Crystal & Space group & Case & Theory & Result \\
\hline
La4MnSi3O13 & P63 & at 600 K & r²SCAN+U & lattice thermal conductivity (a) 1.3 W/(m K); lattice thermal conductivity (b) 1.3 W/(m K); lattice thermal conductivity (c) 1.3 W/(m K) \\
Be$_2$K$_2$Na$_4$O$_5$ & P4$_2$/mnm, #136 & at 300 kelvin & r2SCAN & lattice thermal conductivity 3.2 W/(m K); isotopically pure lattice thermal conductivity 3.2 W/(m K); lattice thermal conductivity in 100 nm grains 2.5 W/(m K); lattice thermal diffusivity 1.3 mm²/s; isochoric heat capacity 2.42 MJ/(m³ K); heat capacity weighted anharmonic linewidth percent of frequency 3.3 \\